1. Sr₃DyRhO₆ (#167): r2SCAN meta-GGA e⁻ polaron binding energy 311 meV